First-principles data

| Compound | Space group | System | Method | Result | lab value |
|---|---|---|---|---|---|
| LaNbO4 | I41/a | - | GGA-PBE | cell parameter a 5.429 Å; c 11.72 Å; ρ_calc 5.686 g/cm3; avg. NN distance rNN 1.982 Å | LaNbO4 (monoclinic, C2/c): density 5.906 g/cm³ (powder, X-ray density, XRD unit cell) |
| zinc-blende ZnS | F-43m, #216 | uniaxial [110] strain of -1% | GGA-PBE | total (electronic + ionic) dielectric constant 9.3 | unstrained ZnS (sphalerite, F-43m): static permittivity 8.3 (mineral) |